Computed values

LiBa2AgTe4 (P-4m2, #115) was studied in r2SCAN, for the best-conducting or the mean polarisation, where its energy of the lowest plasmon for the best-conducting or the mean polarisation equals 1.94 eV.

Within r2SCAN, for the best-conducting or the mean polarisation, BaMgGa3 (I-4m2, #119) (remark: above a zero of ε1 at 1.10 eV that is too damped to count) is found to have an energy of the lowest plasmon for the best-conducting or the mean polarisation of 11.69 eV.

Within r2SCAN, for the best-conducting or the mean polarisation, NaMg2Pd2Pt (P4/mmm, #123) (wavelength: 633, thickness: 10) is found to have an energy of the lowest plasmon for the best-conducting or the mean polarisation of 7.32 eV.

HfWSi (F-43m, #216) was studied in r2SCAN, for the best-conducting or the mean polarisation, where its energy of the lowest plasmon for the best-conducting or the mean polarisation equals 15.84 eV.